CoPd2 (C2/m) (spins ferromagnetic) was studied in HSE12s, where its density of states within about 0.2 eV of the Fermi level equals 0.261 states/eV per atom, its spin polarisation near the Fermi level equals -21.01 % and its largest spin moment on one atom equals 2.626 μB. Within HSE06, HgBe3S3Se (Pmm2) is found to have a calculated smallest direct gap of 2.879 eV. Within PET-OMat-S (machine-learned potential), Cs<sub>3</sub>K<sub>2</sub>AuAs<sub>2</sub> (R-3m) is found to have a volume of 38.1 Å³ per atom. Within PET-OMAD-S (machine-learned potential), α-Y2Si2O7 (P-1) (+1% uniaxial strain along [001], other dimensions held) is found to have an energy relative to the unstrained cell of 0.696 meV/atom and a uniaxial stress, positive in tension of 1.837 GPa.